We ran GGA-PBEsol on Ba2TiSnO6 (space group P4mm) and found that its calculated smallest direct gap is 3.198 eV.